{"compound": "tetragonal Tl2201", "system": "wavelength: 633, thickness: 200", "method": "PBEsol, for the best-conducting or the mean polarisation", "lowest plasmon energy for the electric field along the most conductive direction or averaged over directions [eV]": 1.18, "threshold energy for interband transitions to give ε″ = 1 (most conductive or averaged polarisation) [eV]": 0.90}
{"compound": "TlLiGe", "space_group": "F-43m, cubic", "method": "r²SCAN, for the best-conducting or the mean polarisation", "remark": "above a zero of ε1 at 0.48 eV that is too damped to count", "lowest plasmon energy for the electric field along the most conductive direction or averaged over directions [eV]": 11.88}
{"compound": "BaIn", "space_group": "Pm-3m", "system": "wavelength: 633, thickness: 10", "method": "PBE, for the best-conducting or the mean polarisation", "lowest plasmon energy for the electric field along the most conductive direction or averaged over directions [eV]": 8.88}
{"compound": "Cs6CdC48", "space_group": "Cmmm", "system": "wavelength: 633, thickness: 10", "method": "PBEsol, for the best-conducting or the mean polarisation", "lowest plasmon energy for the electric field along the most conductive direction or averaged over directions [eV]": 2.19}
{"compound": "4Hb-tantalum(IV) sulfide", "space_group": "P63/mmc, hexagonal", "method": "r²SCAN, for the best-conducting or the mean polarisation", "lowest plasmon energy for the electric field along the most conductive direction or averaged over directions [eV]": 22.33}
{"compound": "Rh2KP2", "space_group": "I4/mmm, tetragonal", "system": "wavelength: 633, thickness: 10", "method": "r²SCAN+rVV10, for the best-conducting or the mean polarisation", "lowest plasmon energy for the electric field along the most conductive direction or averaged over directions [eV]": 14.24}
{"compound": "AgBr2", "space_group": "C2/m, monoclinic", "system": "wavelength: 633, thickness: 10", "method": "r²SCAN, for the best-conducting or the mean polarisation", "lowest plasmon energy for the electric field along the most conductive direction or averaged over directions [eV]": 3.31, "threshold energy for interband transitions to give ε″ = 1 (most conductive or averaged polarisation) [eV]": 0.93}
{"compound": "ZnBaGe", "space_group": "P63/mmc, hexagonal", "method": "r²SCAN, for the best-conducting or the mean polarisation", "lowest plasmon energy for the electric field along the most conductive direction or averaged over directions [eV]": 10.65}
{"compound": "Cd15Cu8Li6", "space_group": "R-3m, rhombohedral", "system": "wavelength: 633, thickness: 10", "method": "r²SCAN, for the best-conducting or the mean polarisation", "remark": "above a zero of ε1 at 2.72 eV that is too damped to count", "lowest plasmon energy for the electric field along the most conductive direction or averaged over directions [eV]": 8.85}
{"compound": "AuHg2SbF6", "space_group": "R-3, rhombohedral", "method": "r²SCAN+rVV10, for the best-conducting or the mean polarisation", "lowest plasmon energy for the electric field along the most conductive direction or averaged over directions [eV]": 3.25}
{"compound": "BaSbTe2", "space_group": "P4/mmm", "system": "wavelength: 532, thickness: 10", "method": "PBEsol, for the best-conducting or the mean polarisation", "lowest plasmon energy for the electric field along the most conductive direction or averaged over directions [eV]": 13.22}
{"compound": "GaCaSi", "space_group": "P-6m2, hexagonal", "system": "wavelength: 480, thickness: 10", "method": "r²SCAN, for the best-conducting or the mean polarisation", "remark": "above a zero of ε1 at 0.94 eV that is too damped to count", "lowest plasmon energy for the electric field along the most conductive direction or averaged over directions [eV]": 13.70}